Calculated properties

## CoB (P63/mmc), in the PtB lattice
r²SCAN results
total magnetic moment per atom: 0.85 Bohr magnetons per atom